Compound	Symmetry	Case	Theory	V/N [Å³ per atom]
Ag5Al	P4/mmm	-	HSE06 hybrid DFT	17.3
H4SnNCl3	R3	at 3 GPa	r2SCAN+D3(BJ)	16.9
Mg₂CdTeSe₂	No. 4	-	DFT (PBEsol)	28.9
V₆Mo	No. 148	(0001) plane strained biaxially by +3%	BEEF-vdW	14.1
Ti₃Se₂	No. 139	-	rVV10	19.2
InGaAl₂N₄	No. 111	at p = 10 GPa	PET-OMat-S (machine-learned potential)	11.5
PdPtTe₁₀	No. 2	-	BEEF-vdW	30.5
LaAuZnSb₂	No. 156	-	SCAN+rVV10	26.9
MgAl₂GeN₄	No. 121	-	DFT (PBEsol)	11.1
BaCu₂In	No. 51	-	r2SCAN meta-GGA	23.7
Cs₂N₃I	No. 127	-	TPSSh	31.9
AgCuTl2S4	I-42m	-	PET-MAD-S 1.6 (machine-learned potential)	23.8